We ran r²SCAN on ruthenium hopping between interstitial positions in tetragonal Nb$_{4}$N$_{3}$ (space group I4/mmm) and found that its Q$_{B}$(Ru, TS) from Bader charge analysis is -0.36 e, its m_Ru at the TS is 0.0 Bohr magnetons, its transition-state relaxation volume is 27.3 Å^3, its minimum Ru-N distance at the transition state is 1.96 Å and its minimum Ru-Nb distance at the transition state is 2.16 Å.
We ran r²SCAN on r²SCAN+rVV10 geometries on a surface Ru atom (bonded to H and 9 Ru; 1.2 Å below the adsorbate-free surface's top heavy atom; one of 2 alike) beside intact adsorbed trisilylamine on O-precovered Ru(0001) (0.25 ML, hcp sites, 2×2) (areal coverage of 0.99 per square nanometer) (remark: at best metastable, as a reacted form is lower) and found that its ground-state partial charge on Ru from Bader analysis is 0.01 e and its Bader charge on core-ionised Ru, counting the hole's positive charge is -0.28 e.
We ran r²SCAN on r²SCAN+rVV10 geometries on a surface Ru atom (bonded to 6 Al and 4 Ru, and to F and B of the adsorbate; 0.1 Å above the adsorbate-free surface's top heavy atom; one of 2 alike) beside intact adsorbed BF3 on bare, unpassivated (110) RuAl (areal coverage of 1.00 per square nanometer) and found that its ground-state partial charge on Ru from Bader analysis is -1.58 e and its Bader charge on core-ionised Ru, counting the hole's positive charge is -1.43 e.
When an additional ruthenium atom in the amorphous Zr$_{41}$Si$_{11}$N$_{48}$ matrix (optimized from starting points in the largest free-volume pockets, avg. over sites) is calculated with r²SCAN (remark: a learned potential made the glass), the Bader charge of Ru at its equilibrium site is -0.77 e, the V$_{Bader}$(Ru) at the energy minimum is 21.2 Å^3, the Ru magnetic moment at the energy minimum is 0.0 Bohr magnetons and the shortest Ru–X distance (X = any atom), relaxed geometry is 2.13 Å.